Compound & System & Functional & Result \\
\hline
gaseous W(O)H2⁺ & doublet, cation of: dihydridooxotungsten & ωB97X-D3(BJ) & Hirshfeld charge of the tungsten atom 1.12 e; Hirshfeld charge of the oxygen atom -0.12 e; per-atom H Hirshfeld charge 0.00 e; Hirshfeld atomic spin population of tungsten 1.02; Hirshfeld atomic spin population of oxygen -0.04; integrated spin density on each H atom (Hirshfeld partitioning) 0.01 \\
gaseous W(CO)5(NH3)⁺ & doublet, cation of: amminepentacarbonyltungsten & ωB97X-D3(BJ) & Hirshfeld charge of the tungsten atom 0.17 e; lowest CO ligand charge (Hirshfeld) 0.09 e; maximum Hirshfeld partial charge among the CO ligands 0.10 e; net charge on the ammine ligand from Hirshfeld population analysis 0.35 e; Hirshfeld atomic spin population of tungsten 0.65; min. Hirshfeld spin on one CO ligand 0.05 \\